PET-MAD-S 1.6 (machine-learned potential) predicts that the Zn2As3I(001) surface in #15 (3.9 Å film) has an E_surf of 0.35 J/m^2.

r²SCAN predicts that the NbP(11-20) surface in #187 (6.6 Å film) has an E_surf of 2.44 J/m^2.